| Crystal | Symmetry | Method | Bulk elastic modulus [GPa] |
|---|---|---|---|
| Ta2Ni3S8 | Pbam | r²SCAN | 37 |
| B2DyFe5 | Immm | r²SCAN | 171 |
| Ba3AgCd2In | Cmcm | r²SCAN | 27 |
| Zr4PbC3 | R-3m | r²SCAN | 157 |
| tetragonal Ir$_{2}$Hf$_{2}$La | I4/mmm, #139 | r²SCAN | 138 |
| cubic Ti$_{3}$CBi | Pm$\bar{3}$m, #221 | r²SCAN+rVV10 | 138 |
| triclinic Sn$_{4}$TiO$_{10}$ | P$\bar{1}$, #2 | r²SCAN | 212 |
| GaNbO4 | I41md | r²SCAN+U | 222 |
| orthorhombic Pb$_{3}$In$_{2}$Cd | Cmmm, #65 | r²SCAN | 43 |
| orthorhombic AlInO$_{3}$ | Pnma, #62 | r²SCAN | 220 |
| cubic PdNbTi$_{2}$ | Fm$\bar{3}$m, #225 | r²SCAN+rVV10 | 160 |
| monoclinic Mn$_{4}$H$_{7}$ | P2$_{1}$/m, #11 | r²SCAN+rVV10 | 71 |